Simulation summary

With HSE, we obtain for Y$_{3}$CBi(10$\bar{1}$0) [P6$_{3}$/mmc, hexagonal] (11.7 Å thick layer) (remark: doubtful: it includes the strain energy of another functional's geometry) a surface energy of 0.50 J/m².